{"formula": "ordered Mg0.25Cd0.75Se", "sg": "P-43m", "case": "temperature: 600, bands: hse06, carriers: holes, doping: 19", "xc": "strained cells' levels (r2SCAN, without spin-orbit coupling)", "holes' deformation potential [eV]": 1.1}
{"formula": "SrZrSe3", "sg": "Pnma", "xc": "strained cells' levels (r2SCAN, without spin-orbit coupling)", "holes' deformation potential [eV]": 1.2}
{"formula": "ordered Sb2Te1.5S1.5", "sg": "R3m", "xc": "strained cells' levels (r2SCAN, without spin-orbit coupling)", "holes' deformation potential [eV]": 3.7}
{"formula": "hexagonal GaS", "xc": "strained cells' levels (r2SCAN, without spin-orbit coupling)", "holes' deformation potential [eV]": 3.5}
{"formula": "Ag2CdGeTe4", "sg": "Pc", "case": "temperature: 600, bands: hse06, carriers: holes, doping: 19", "xc": "strained cells' levels (r2SCAN, without spin-orbit coupling)", "holes' deformation potential [eV]": 2.7}
{"formula": "ordered Ta0.5Nb0.5O2", "sg": "C2/m", "xc": "strained cells' levels (r2SCAN, without spin-orbit coupling)", "holes' deformation potential [eV]": 2.5}
{"formula": "hexagonal GaTe", "sg": "P63/mmc", "xc": "strained cells' levels (r2SCAN, without spin-orbit coupling)", "holes' deformation potential [eV]": 3.2}
{"formula": "CdIn2GeN4", "sg": "I-42m", "xc": "strained cells' levels (r2SCAN, without spin-orbit coupling)", "holes' deformation potential [eV]": 0.7}
{"formula": "BeSnP2", "sg": "I-42d", "case": "temperature: 600, bands: hse06, carriers: holes, doping: 19", "xc": "strained cells' levels (r2SCAN, without spin-orbit coupling)", "holes' deformation potential [eV]": 2.3}
{"formula": "chalcopyrite ZnSiAs2", "xc": "strained cells' levels (r2SCAN, without spin-orbit coupling)", "holes' deformation potential [eV]": 1.7}
{"formula": "wurtz-stannite Li2CdGeS4", "case": "temperature: 300, bands: hse06, carriers: holes, doping: 19", "xc": "strained cells' levels (r2SCAN, without spin-orbit coupling)", "holes' deformation potential [eV]": 2.1}
{"formula": "ordered ZnSiSb0.5As1.5", "sg": "C2", "xc": "strained cells' levels (r2SCAN, without spin-orbit coupling)", "holes' deformation potential [eV]": 1.5}
{"formula": "Mg8ZnN6", "sg": "P6_3/mcm", "xc": "strained cells' levels (r2SCAN, without spin-orbit coupling)", "holes' deformation potential [eV]": 2.5}
{"formula": "ordered CdTe0.8S0.2", "sg": "R3m", "xc": "strained cells' levels (r2SCAN, without spin-orbit coupling)", "holes' deformation potential [eV]": 2.6}
{"formula": "CdAlON", "sg": "Pmc21", "xc": "strained cells' levels (r2SCAN, without spin-orbit coupling)", "holes' deformation potential [eV]": 2.2}
{"formula": "tetragonal TlInSe2", "sg": "I4/mcm", "xc": "strained cells' levels (r2SCAN, without spin-orbit coupling)", "holes' deformation potential [eV]": 4.1}
{"formula": "AgCuZnSiTe4", "sg": "I-4", "case": "temperature: 600, bands: hse06, carriers: holes, doping: 19", "xc": "strained cells' levels (r2SCAN, without spin-orbit coupling)", "holes' deformation potential [eV]": 2.4}
{"formula": "chalcopyrite LiInTe2", "sg": "I-42d", "xc": "strained cells' levels (r2SCAN, without spin-orbit coupling)", "holes' deformation potential [eV]": 1.1}
{"formula": "sulvanite Cu3NbSe4", "case": "temperature: 600, bands: hse06, carriers: holes, doping: 19", "xc": "strained cells' levels (r2SCAN, without spin-orbit coupling)", "holes' deformation potential [eV]": 0.9}
{"formula": "SnSiO3", "sg": "R-3", "xc": "strained cells' levels (r2SCAN, without spin-orbit coupling)", "holes' deformation potential [eV]": 4.8}
{"formula": "BaTeS3", "sg": "Pnma", "xc": "strained cells' levels (r2SCAN, without spin-orbit coupling)", "holes' deformation potential [eV]": 0.7}
{"formula": "Ca3Al2P4", "sg": "C2/c", "xc": "strained cells' levels (r2SCAN, without spin-orbit coupling)", "holes' deformation potential [eV]": 2.7}
{"formula": "ordered KTe0.5Se1.5", "sg": "P2_1/c", "xc": "strained cells' levels (r2SCAN, without spin-orbit coupling)", "holes' deformation potential [eV]": 0.7}
{"formula": "AgCuMgSiTe4", "sg": "I-4", "xc": "strained cells' levels (r2SCAN, without spin-orbit coupling)", "holes' deformation potential [eV]": 1.5}
{"formula": "LiMg2InTe4", "sg": "I-42m", "xc": "strained cells' levels (r2SCAN, without spin-orbit coupling)", "holes' deformation potential [eV]": 1.1}
{"formula": "MgBe2Te3", "sg": "Cc", "xc": "strained cells' levels (r2SCAN, without spin-orbit coupling)", "holes' deformation potential [eV]": 2.2}
{"formula": "Zn3In2Te6", "sg": "R3", "xc": "strained cells' levels (r2SCAN, without spin-orbit coupling)", "holes' deformation potential [eV]": 2.3}
{"formula": "ordered ZnTe0.5S0.5", "sg": "I-42d", "case": "temperature: 600, bands: hse06, carriers: holes, doping: 19", "xc": "strained cells' levels (r2SCAN, without spin-orbit coupling)", "holes' deformation potential [eV]": 2.0}
{"formula": "ThOTe", "sg": "P4/nmm", "case": "temperature: 600, bands: hse06, carriers: holes, doping: 19", "xc": "strained cells' levels (r2SCAN, without spin-orbit coupling)", "holes' deformation potential [eV]": 4.2}
{"formula": "Ga2GeSe", "sg": "I-42d", "xc": "strained cells' levels (r2SCAN, without spin-orbit coupling)", "holes' deformation potential [eV]": 1.5}
{"formula": "MgCd4S5", "sg": "I-4", "xc": "strained cells' levels (r2SCAN, without spin-orbit coupling)", "holes' deformation potential [eV]": 1.0}
{"formula": "SnSb2Te4", "sg": "R-3m", "xc": "strained cells' levels (r2SCAN, without spin-orbit coupling)", "holes' deformation potential [eV]": 6.4}